Calculated properties

When Ba₄Se₂BrCl₃ [Cm, No. 8] is calculated with DFT (r2SCAN), the calculated energy gap is 3.63 eV.
When CoRu₃Nb₂ [R3̄m, No. 166] is calculated with DFT (r2SCAN) (remark: without LO-TO splitting), the top zone-centre optical mode is 313 cm-1.
When Mg₃BN₃ [P4/mmm, No. 123] ((001)-plane biaxial strain: +1%) is calculated with hybrid DFT (HSE06), the calculated Eg (direct) is 1.396 eV.
When CGe9Si2 [P3m1] is calculated with hybrid DFT (HSE06), the D(E) averaged from about 0.4 eV below to about 0.4 eV above EF is 0.051 states/eV per atom.
We ran HSEsol on TiW2Co [Imm2] (remark: without LO-TO splitting) and found that its top zone-centre optical mode is 307 cm-1.
When Ti₃Cu₃NbTa [P4mm, No. 99] is calculated with PET-OMAD-S (machine-learned potential), the wavenumber of the lowest-lying optical phonon at the Brillouin zone centre (negative if imaginary) is 101.1 cm-1.
We ran DFT (r2SCAN) on Al₄Re₃MnY₂C₂ [Fmmm, No. 69] (keeping the Y₂MnFe₃Al₄C₂ lattice) and found that its magnetic moment per atom is 0.14 Bohr magnetons per atom.
We ran DFT (PBEsol) on AlAgAu₂ [R3̄m, No. 166] and found that its room-temperature resistivity is 8.3 micro-ohm cm.
We ran PBEsol+SOC on RuLaSrBaO₆ [R3, No. 146] (remark: not the ground state) and found that its magnetic moment per atom is 0.30 Bohr magnetons per atom.
When Ga₃InPSb₃ [Cm, No. 8] is calculated with hybrid DFT (HSE06), the D(E) averaged from about 0.2 eV below to about 0.2 eV above EF is 0.359 states/eV per atom.
When MgLaRhGe2 [I-4m2] is calculated with DFT (PBEsol) (remark: without LO-TO splitting), the top zone-centre optical mode is 308 cm-1.
We ran DFT (PBEsol) on CrAu₂O₂ [P3̄m1, No. 164] and found that its volume per atom is 12.8 Å3/atom.